First-principles data

| crystal | space group | functional | volume [Å³/atom] |
|---|---|---|---|
| zinc hafnium titanium oxide Zn12HfTi23O60 | Cm | DFT (r2SCAN) | 13 |